Computed values

* TeO3 (space group R-3c): PBEsol G_VRH 100.5 GPa, Young's modulus (Voigt–Reuss–Hill average) 225.0 GPa, elastic tensor component C11 200.4 GPa, elastic tensor component C12 -17.47 GPa, elastic tensor component C13 82.63 GPa, elastic tensor component C33 259.4 GPa
* B2BaPt2 (space group I4/mmm): PET-OMat-S (machine-learned potential) G_VRH 53.88 GPa, Young's modulus (Voigt–Reuss–Hill average) 137.3 GPa, elastic tensor component C11 217.1 GPa, elastic tensor component C12 99.27 GPa, elastic tensor component C13 25.48 GPa, elastic tensor component C33 193.6 GPa